Calculated properties

| compound | case | functional | remark | result |
|---|---|---|---|---|
| W_Sn-doped Zn2SnO4 (P4122) at 12.5% site fraction, 1.5×10²¹ W/cm³ | regularly spaced neutral dopants, constrained to the pristine r2SCAN cell, no SO coupling | LAK on r2SCAN geometries | not checked against measurements; dopant states pin the Fermi level, so the carrier count is an estimate | shift on doping of the lowest level into which the conduction band edge splits (majority spin) 0.073 eV; spectral weight of the lowest level into which the conduction band edge splits (majority spin) 74 %; shift on doping of the second-lowest level into which the conduction band edge splits (majority spin) 0.216 eV; spectral weight of the second-lowest level into which the conduction band edge splits (majority spin) 22 % |
| bond-breaking step NH3* → NH2* + hydrogen adatom on ruthenium (0001) with a preadsorbed CH2CHCH2 density of 2.9 nm⁻² | in-plane cell area 1.02 nm² | optB88-vdW//rev-vdW-DF2 | the same calculation in rev-vdW-DF2 missed its lab check on clean surfaces' barriers | activation barrier from the adsorbed reactant 1.08 eV; reverse activation barrier from the separately adsorbed products 1.45 eV; energy of the transition state less that on the clean surface, both relative to the gas 0.27 eV |
| fluorinated rutile SnO2(110), with 9.3 F per nm² | reaction Sn* + F* + Htfac(g) → Sn(tfac)* + HF(g) (tfac = trifluoroacetylacetonate) at a top Sn atom (originally bonded to 5 O and 1 F), 1.29 nm² cell | HSE06-D3(BJ)//r2SCAN+rVV10 | not checked against measurements; sensitive to the slab's thickness | reaction energy of the ligand's uptake 0.24 eV |
| reactant-side complex (gas-phase ligand exchange, MoH2(O)Cl2 + BH3 → MoH3(O)Cl + BH2Cl) | S = 0 | ωB97X-D3(BJ) | - | H-B Mayer bond order (additional bond between the two reactants) 0.48; total Hirshfeld charge on the first reactant's atoms 0.07 e |
| a-GaZnO (Ga:Zn = 1:5) | O vacancy holding one H (charge 0; as H on metal; the missing O was bonded to 1 Ga and 2 Zn; nearest metals Ga at 1.6 Å, Zn at 1.9 Å, Zn at 1.9 Å, Zn at 2.9 Å and Ga at 3.2 Å) | r²SCAN | not checked against measurements; a learned potential made the glass; it may ionize in a larger cell; this form is never the stable one in HSE06 | standard deviation of the whole ESR pattern from In, Ga and H hyperfine splittings 69.7 mT; standard deviation of the whole ESR pattern from In, Ga and H hyperfine splittings (without the nucleus that adds most) 3.9 mT; participation ratio of the spin (as a share of a cell of about 150 atoms) 0.059 |
| uncoated hexagonal La2O3 (0001) | ordered monolayer of C6H6O (R-OH → RO* + H*, R = phenyl, H* on a surface anion), 2.99 × 10¹⁴ molecules/cm², 2 per cell | rev-vdW-DF2 | this kind of calculation missed its lab check; such tilts were far too large; includes a rearrangement of the surface | mean tilt of the tails from the surface normal 35.5 degrees |
| bare GaAs(110) | Si atom (bonded to H and 3 N) of intact adsorbed SiH(NMe2)3, coverage 0.74 per nm² | r2SCAN on r2SCAN+rVV10 geometries | - | Bader charge of Si (ground state) 2.95 e; Bader charge of Si (with the core hole, counting its charge) 2.71 e; adsorbate's gain of Bader electrons with the core hole (which overstates the charge transfer) 0.16 |
| adsorbate-free Ir(111) | Cl atom (in Cl4Ta; bonded to Ta, and to Ir of the surface; one of 3 alike) of the adsorbed product of the step TaCl5 → TaCl4* + Cl*, adsorbed at an areal density of 0.98/nm² | RPBE ΔSCF on r2SCAN+rVV10 geometries | not checked against measurements; the product may have lower forms | core-level Cl 2p3/2 binding-energy shift (relative to Cl bonded to Ta in gaseous TaCl5, a mean over 5 such atoms, after adding the adsorbate-free surface's work function) -1.79 eV |
| α-cristobalite SiO2(101) surface with 4.9 F atoms per nm² | N atom (bonded to 2 C and Sn; one of 3 alike) of intact adsorbed Sn(NMe2)4, adsorbed at an areal density of 0.61/nm² | r2SCAN+rVV10 | - | bond length N-C 1.46 Å; bond length N-Sn 2.04 Å; height above the adsorbate-free surface's top heavy atom 1.6 Å |
| (01-12) GaF3 with one additional GaF3 unit | reaction Ga(NMe2)2* + F* + Ga(NMe2)3(g) → Ga(NMe2)3* + GaF(NMe2)2(g) at the added Ga atom (originally bonded to 6 F), surface area of 2.01 nm² per cell | HSE06-D3(BJ)//r2SCAN+rVV10 | not checked against measurements; a state may be metastable | reaction energy of the ligand's uptake 0.15 eV |
| H-decorated Σ9 (114)[1-10] symmetric tilt grain boundary in bcc W | interstitial, 2.35 solute atoms/nm² | r²SCAN | - | shortest H-W distance 1.96 Å; Bader charge of the H solute -0.43 e; expansion normal to the boundary, relative to the clean one 0.03 Å |
| one palladium atom incorporated on the silicon sublattice in the outermost plane of the silicon-terminated (011) face of PtSi | cell edges b₀ < a₀ < c₀ | rev-vdW-DF2 | this method missed its lab check on pure metals | substitution energy (Pd taken from solid Pd, Si returned to solid Si) 0.85 eV; segregation energy (from the like site 5.1 Å deep, negative if this site is favored) -0.09 eV |